Computed values

Task: estimate the HSE06 on r2SCAN geometries result for an H atom (neighbours In at 1.80 Å (which has 4 O); nearest O at 2.76 and 2.79 Å) at interstitial H (charge -1; as H on metal; nearest metals In at 1.8 Å, Ga at 3.0 Å, Ga at 3.0 Å, In at 3.0 Å and Zn at 3.1 Å) in low-density a-InGaZnO$_4$ model with ρ = 4.75 g·cm⁻³ (remark: such values missed their lab check, which had only other elements; a learned potential made the glass; usually not the lowest form at this charge).
Answer: quadrupole coupling C_Q of ²H 0.048 MHz and field-gradient asymmetry η 0.09